Formula; Space group; Case; Method; Remark; Result
In6As5Sb; P-1, #2; Se atom occupying an As lattice site (Se_As) (site 2 of 3), 1 in every 10 substituted; HSEsol; -; average DOS within approximately ±0.4 eV of the Fermi level 0.366 states/eV per atom
Ca2SnTe3(11-20) surface; P-3m1, #164; film thickness 13.4 Å; optB86b-vdW; doubtful: it includes the strain energy of another functional's geometry; surface energy per unit area 0.65 J m⁻²